Simulation summary

G₀W₀@r²SCAN predicts that rhombohedral PbSnTe$_2$ (R$\bar{3}$m, #166) has a calculated fundamental band gap from G₀W₀ of 0.68 eV.
G₀W₀@r²SCAN gives Sr3CaO4 (Pm-3m) a calculated fundamental band gap from G₀W₀ of 5.79 eV.
G₀W₀@r²SCAN gives NaGaTe₂ (sodium gallium telluride) (#122) (against: water) a calculated fundamental band gap from G₀W₀ of 2.76 eV.
G₀W₀@r²SCAN gives Ga2Al4O9 (P-3c1) a calculated fundamental band gap from G₀W₀ of 7.83 eV.